Computed values

We ran r²SCAN with HSE06 band edges on interstitial sulfur in ordered Mg0.5Zn0.5S (P-4m2, #115) and found that its (2-/0) transition level below the conduction band is 0.73 eV.

When Ir2SrB2 (Fddd, #70) is calculated with r2SCAN meta-GGA, the iridium electric field gradient (Vzz) is 33.4 ×10²¹ V/m² and the EFG asymmetry (Ir) is 0.18.